Task: estimate the r²SCAN+rVV10 with HSE06 band edges result for Ir(001) on SrSnO3(001) (orthorhombic perovskite structure).
Answer: electron barrier height 0.738 eV

Task: estimate the r²SCAN+rVV10 with HSE06 band edges result for ML GeS in contact with RuO$_{2}$(110) (remark: the sheet didn't stay whole; this method failed a lab check: a barrier's change between two contacts, against spectra).
Answer: electron barrier height 1.54 eV and hole barrier height 0.858 eV